K2Ba3Cu2Sb2S10 (space group C2/m) was studied in r2SCAN + SOC (remark: The undoped crystal's own electrons and holes change the coefficient by 10 μV/K or more up to 10¹⁸ per cm³ at 900 K, and the second set's often at heavier doping and lower temperature too. Those values hang on the gap, and on giving electrons and holes the same relaxation time. r2SCAN usually makes a gap too narrow. HSE06 gives these bands a gap of 2.23 eV), where its S (undoped, highest-σ direction, 900 K) equals -314 μV K⁻¹, its intrinsic Seebeck coefficient along the second most conductive axis at 900 K equals -626 μV K⁻¹ and its intrinsic thermopower along the third most conductive direction at 900 K equals -304 μV K⁻¹.

SrCo2F6 (space group P-31m) was studied in r2SCAN+U and HSE06, where its low-frequency dielectric constant equals 6.4.

beta-MoB was studied in r2SCAN, where its ω_p (E ∥ a) equals 6.1 eV, its plasma frequency along the b axis equals 6.8 eV and its ħω_p,c equals 7.7 eV.

BaGdCuSe3 (space group Cmcm) was studied in r2SCAN+rVV10 and PBEsol, where its high-frequency dielectric constant ε_∞ equals 8.06, its lattice contribution to the permittivity ε_latt equals 7.44, its refractive index equals 2.84, its optical birefringence equals 0.238, its reflectance R (hν < E_g) equals 0.229 and its high-frequency polarizability α_∞ equals 25.9 Å³ per formula unit.